Simulation summary

Crystal  Symmetry  Functional  Remark  Enthalpy of formation [eV per atom]
Pt4Bi7Sb  R3  DFT-PBEsol  -  -0.3
niobium monophosphide (NbP)  P-6m2  DFT-r2SCAN  doubtful: it includes the strain energy of another functional's geometry  -1.0